Calculated properties

## K$_{2}$Na$_{2}$ThO$_{4}$ (space group C2/m, No. 12)
MACE-MPA-0 (machine-learned potential) results
modulus of rigidity (Hill average): 21.90 GPa
VRH Young's modulus: 55.47 GPa
Poisson's ratio (Voigt–Reuss–Hill average): 0.267
polycrystalline longitudinal sound velocity: 4.131 km s⁻¹
transverse sound velocity v$_{t}$ of the polycrystalline aggregate: 2.331 km s⁻¹
Debye temperature from elastic constants: 288.1 K

## arsenopyrite-type rhodium diphosphide(1 0 0) surface, 10.6 Å film
DFT (PBEsol) results
γ$_{surf}$: 1.29 J/m2

## Ti3TaC2N2 (space group R-3m), Zr substituting for Ta, 1 in 4
PET-MAD-S 1.6 (machine-learned potential) results
substitution energy: -0.26 eV

## Hf$_{3}$Zr$_{4}$N$_{7}$ (space group R3, No. 146), N-site Se (Se$_\text{N}$) (site 2 of 3), 1 in 14
DFT (LDA) results
electronic DOS in a window of about ±0.4 eV centered on the Fermi energy: 0.350 states/eV per atom

## TaAu5 (space group P4/mmm), neutral Au vacancy (site 2 of 3), 24-atom cell
r2SCAN+SOC results
electronic DOS in a window of about ±0.4 eV centered on the Fermi energy: 0.457 states/eV per atom

## La$_{2}$RuSi (space group R3m, No. 160), neutral Ru self-interstitial (Ru$_\text{i}$), 28-atom cell, from the pure elements
rev-vdW-DF2 results
remark: doubtful: it includes the strain energy of another functional's geometry
defect formation energy: -0.07 eV

## Ga$_{6}$AlN$_{7}$ (space group I$\bar{4}$m2, No. 119)
SevenNet-l3i5+D3(BJ) (machine-learned potential) results
C44: 139.2 GPa
Poisson's ratio (Voigt–Reuss–Hill average): 0.282
Vickers hardness (empirical model): 13.94 GPa

## Mn$_{2}$GeI$_{6}$ (space group P$\bar{3}$1m, No. 162), 2D form, 1 layer
SCAN+rVV10 results
remark: not the ground state
maximum local spin moment: 4.470 μ_B